Task: estimate the HISS result for a tungsten-for-titanium substitution in rutile titanium dioxide (μ_tot(q = +2) = 0 μB, μ_tot(q = +1) = 1 μB) (remark: depends on the cell's size; such values missed their lab check).
Answer: vertical photoionisation energy for electron release from charge state +1 1.90 eV

Q: What does r²SCAN give for a scandium-for-hafnium substitution paired with a copper interstitial in monoclinic hafnia in P21/c (spin magnetic moments of 0 and 1 μB in charge states 0 and -1, respectively, metastable in charge state 0) (remark: one charge is never the lowest (negative U); such energies were too low in their lab check)?
A: The vertical photoionisation energy for electron release from charge state -1 is 1.47 eV.

Q: What does r²SCAN give for a titanium-for-gallium substitution paired with a hydrogen interstitial in beta-gallium(III) oxide in C2/m (Ga site type: 6 × O at mean 2.00 Å, spin polarization 0 μB at q = +2 and 1 μB at q = +1, metastable minimum used for q = +1) (remark: the pair isn't bound at some charges; such energies were too low in their lab check)?
A: The vertical photoionisation energy for electron release from charge state +1 is 1.33 eV.

Task: estimate the DD-r2SCAN result for an antimony-for-hafnium substitution in hafnon (hafnium silicate) (μ_tot(q = -4) = 1 μB, μ_tot(q = -5) = 0 μB) (remark: one charge is never the lowest (negative U); it has rearranged away from the named sites; an unsure charge correction; such values missed their lab check).
Answer: vertical photoionisation energy for electron release from charge state -5 2.60 eV, vertical PL energy, valence band hole captured by the defect at q = -5 5.99 eV and vertical excitation energy from the VBM to the defect level, initial charge state -4 8.56 eV

Task: estimate the r²SCAN result for the arsenic–vacancy pair in cubic diamond (carbon) (μ_tot(q = +1) = 2 μB, μ_tot(q = 0) = 1 μB) (remark: such energies were too low in their lab check).
Answer: vertical photoionisation energy for electron release from charge state 0 4.18 eV and vertical PL energy, valence band hole captured by the defect at q = 0 0.18 eV

Q: What does HSE06 give for an aluminum interstitial in α-aluminum oxide in R-3c (spin magnetic moments of 0 and 1 μB in charge states -1 and -2, respectively, metastable in charge state -1) (remark: a lower electronic state was found; such energies were too low in their lab check)?
A: The vertical photoionisation energy for electron release from charge state -2 is 2.46 eV and the vertical PL energy, valence band hole captured by the defect at q = -2 is 5.65 eV.

Q: What does HSE06 give for a phosphorus-for-silicon substitution paired with a phosphorus-for-silicon substitution in alpha-quartz silica in P3221 (μ_tot(q = +2) = 0 μB, μ_tot(q = +1) = 1 μB) (remark: one charge is never the lowest (negative U); the pair isn't bound at some charges; such energies were too low in their lab check)?
A: The vertical photoionisation energy for electron release from charge state +1 is 6.86 eV and the vertical PL energy, valence band hole captured by the defect at q = +1 is 0.96 eV.

Q: What does DD-r2SCAN give for oxygen on the nitrogen site in sinoite (disilicon dinitride oxide) (μ_tot(q = +1) = 0 μB, μ_tot(q = 0) = 1 μB) (remark: one charge is never the lowest (negative U); such values missed their lab check)?
A: The vertical photoionisation energy for electron release from charge state 0 is 5.68 eV and the vertical PL energy, valence band hole captured by the defect at q = 0 is 2.37 eV.

Q: What does r²SCAN give for a carbon interstitial paired with a hydrogen interstitial in 4H-silicon carbide in P63mc (spin magnetic moments of 1 and 0 μB in charge states 0 and -1, respectively, metastable in charge state -1) (remark: such energies were too low in their lab check)?
A: The vertical photoionisation energy for electron release from charge state -1 is 0.61 eV, the vertical PL energy, valence band hole captured by the defect at q = -1 is 2.00 eV and the vertical excitation energy from the VBM to the defect level, initial charge state 0 is 2.61 eV.

Q: What does DD-r2SCAN give for a calcium-for-aluminum substitution paired with a hydrogen interstitial in 2H-aluminum nitride (spin magnetic moments of 0 and 1 μB in charge states 0 and -1, respectively, metastable in charge state -1) (remark: one charge is never the lowest (negative U); such values missed their lab check)?
A: The vertical photoionisation energy for electron release from charge state -1 is 4.34 eV and the vertical PL energy, valence band hole captured by the defect at q = -1 is 2.31 eV.

Q: What does HISS give for a tungsten-for-hafnium substitution paired with a hydrogen interstitial in ordered Hf0.5Zr0.5O2 in Pc (spin magnetic moments of 2 and 1 μB in charge states +1 and 0, respectively, metastable in charge state +1) (remark: a lower electronic state was found; such values missed their lab check)?
A: The vertical photoionisation energy for electron release from charge state 0 is 5.65 eV.

Q: What does r²SCAN give for an aluminum-for-silicon substitution paired with a carbon-for-silicon substitution in beta-silicon nitride (μ_tot(q = -2) = 1 μB, μ_tot(q = -3) = 0 μB) (remark: the pair isn't bound at some charges; such energies were too low in their lab check)?
A: The vertical photoionisation energy for electron release from charge state -3 is 2.77 eV and the vertical PL energy, valence band hole captured by the defect at q = -3 is 2.22 eV.

Q: What does HSE06 give for a hafnium-for-lanthanum substitution in hexagonal lanthana in P-3m1 (spin magnetic moments of 1 and 0 μB in charge states 0 and -1, respectively, metastable in charge state 0) (remark: one charge is never the lowest (negative U); such energies were too low in their lab check)?
A: The vertical photoionisation energy for electron release from charge state -1 is 1.26 eV.

Task: estimate the HSE06 result for a hydrogen interstitial in cubic yttria in Ia-3 (μ_tot(q = +1) = 0 μB, μ_tot(q = 0) = 1 μB) (remark: one charge is never the lowest (negative U); such energies were too low in their lab check).
Answer: vertical photoionisation energy for electron release from charge state 0 1.92 eV